{"compound": "N-niobium(V) oxide", "measured": "Nb2O5 (monoclinic): density = 4.6 g/cm³", "method": "HSE", "lattice constant a [Å]": 28.65, "lattice constant b [Å]": 3.785, "lattice constant c [Å]": 17.66, "density [g/cm³]": 4.506, "mean distance to the nearest neighbour [Å]": 1.847, "β of the conventional cell [°]": 125.1}
{"compound": "β-lithium orthotantalate", "space_group": "C2/c, #15", "system": "+2% uniaxial strain along [001]", "method": "HSE06+BSE", "binding energy of the lowest direct exciton [eV]": 1.256, "energy of the lowest bright exciton [eV]": 5.025, "refractive index at 589 nm with excitons": 2.013}
{"compound": "hafnium zirconium titanium oxide Hf2ZrTiO8", "space_group": "C2/m, #12", "system": "+1% biaxial strain in the (001) plane", "method": "GGA-PBEsol", "hole mass (harmonic mean over directions) [m_e]": 2.147, "energy relative to the unstrained cell [meV/atom]": 2.036, "mean in-plane stress, positive in tension [GPa]": 2.967}
{"compound": "tungsten arsenide WAs", "space_group": "P63/mmc, #194", "method": "MACE-MPA-0 (machine-learned potential)", "remark": "doubtful: it relaxed to a cell whose proportions differ from the given one's by over 8%", "volume [Å³/atom]": 16.1}
{"compound": "double perovskite CoFeLa2O6", "space_group": "R-3, #148", "system": "-2.25% uniaxial strain along [0001]", "method": "GGA-PBEsol", "largest spin moment on one atom [μB]": 3.348, "energy relative to the unstrained cell [meV/atom]": 4.197, "uniaxial stress, positive in tension [GPa]": -5.383}
{"compound": "Ru-Au compound RuAu7", "space_group": "I4/mmm, #139", "method": "BEEF-vdW", "density of states within about 0.4 eV of the Fermi level [states/eV per atom]": 0.724, "largest spin moment on one atom [μB]": 1.197}
{"compound": "BaCuO2 (barium cuprate)", "space_group": "P4/nmm, #129", "method": "MS2", "remark": "doubtful: it includes the strain energy of another functional's geometry", "formation energy [eV/atom]": -1.71}
{"compound": "alpha-Pt3Nb", "method": "HSE", "remark": "doubtful: it includes the strain energy of another functional's geometry", "formation energy [eV/atom]": -0.82}